First-principles data

* AsSe3Sn [P63mc], free-standing 2D crystal, 1 layer: MS-PBEl density of states N(E) averaged over approximately E_F ± 0.2 eV 0.507 states/eV per atom
* CuMg4Zn (1 0 0) [I422], 13.1 Å film: r2SCAN density of states N(E) averaged over approximately E_F ± 0.2 eV 0.403 states/eV per atom
* Ag2SeTe2 (0 0 1) [C2/m], 17.1 Å film: r2SCAN density of states N(E) averaged over approximately E_F ± 0.2 eV 0.662 states/eV per atom
* NiFe, (110) film, about 10 Å thick ({110} on the underlying cubic axes), with Mn for the outermost Fe: HSE12s density of states N(E) averaged over approximately E_F ± 0.2 eV 0.227 states/eV per atom, spin polarisation in the vicinity of the Fermi level 9.21 %, largest atomic spin magnetic moment 4.386 μB